rev-vdW-DF2 run on NH₂ on Ru(0001), supercell area of 1.02 nm² finished: work function (9.8 per nm²) = 2.63 eV, mean Bader charge per adsorbate (9.8 per nm²) = -0.40 e, work function (11.8 per nm²) = 3.40 eV, mean Bader charge per adsorbate (11.8 per nm²) = -0.37 e, work function (12.8 per nm²) = 2.98 eV, mean Bader charge per adsorbate (12.8 per nm²) = -0.37 e